Computed values

formula; symmetry; case; theory; result
D022 Al3Nb; -; (1 0 0)-oriented surface, 7.6 Å thick; optB88-vdW; density of states within about 0.2 eV of the Fermi level 0.626 states/eV per atom
Fe3Ni2; C2/m; (100) surface, 5.7 Å film; AM05; work function 4.18 eV
Cu2Sb-type Fe2As; -; (1 0 0)-oriented surface, 3.7 Å thick; r²SCAN; work function 4.73 eV
GaAlN2; Cm; Ge substituting for Ga (site 1 of 2), 1 in 8; GGA-PBE; "lattice constant a 11.70 Å; lattice constant b 3.186 Å; lattice constant c 5.511 Å; mean distance from the doped site to its 4 nearest neighbours 1.966 Å; change in volume per atom 1.198 %"